{"compound": "BaSrC₃", "space_group": "Cm", "system": "temperature: 300, carriers: electrons, doping: 19", "method": "DFT-r2SCAN", "electron mobility μe at room temperature along the second-highest-mobility axis (AMSET) [cm²/Vs]": 27, "polar optical phonon (POP) fraction of intrinsic electron scattering at room temperature [%]": 91, "1/τ_POP (electrons, pure crystal, 300 K) [per ps]": 78.0, "μe (n = 10¹⁹ cm⁻³, 300 K, AMSET) [cm²/Vs]": 32, "σ (AMSET, ne = 10¹⁹ cm⁻³, T = 300 K) [S/cm]": 52, "AMSET power factor at room temperature and optimal electron doping along the most favourable axis [μW/(cm K²)]": 11.0}
{"compound": "TlAg₆Cu₆Al₁₁S₂₄", "space_group": "C2", "system": "temperature: 300, carriers: electrons, doping: 19", "method": "DFT-r2SCAN", "electron mobility μe at room temperature along the second-highest-mobility axis (AMSET) [cm²/Vs]": 54, "polar optical phonon (POP) fraction of intrinsic electron scattering at room temperature [%]": 90, "1/τ_POP (electrons, pure crystal, 300 K) [per ps]": 39.1, "μe (n = 10¹⁹ cm⁻³, 300 K, AMSET) [cm²/Vs]": 35, "σ (AMSET, ne = 10¹⁹ cm⁻³, T = 300 K) [S/cm]": 56, "AMSET power factor at room temperature and optimal electron doping along the most favourable axis [μW/(cm K²)]": 2.8}
{"compound": "W₃PoTe₁₂O₄₈", "space_group": "P1̄", "system": "temperature: 300, carriers: electrons, doping: 19", "method": "DFT-r2SCAN", "electron mobility μe at room temperature along the second-highest-mobility axis (AMSET) [cm²/Vs]": 11, "polar optical phonon (POP) fraction of intrinsic electron scattering at room temperature [%]": 94, "1/τ_POP (electrons, pure crystal, 300 K) [per ps]": 86.7, "μe (n = 10¹⁹ cm⁻³, 300 K, AMSET) [cm²/Vs]": 13, "σ (AMSET, ne = 10¹⁹ cm⁻³, T = 300 K) [S/cm]": 21, "AMSET power factor at room temperature and optimal electron doping along the most favourable axis [μW/(cm K²)]": 2.4}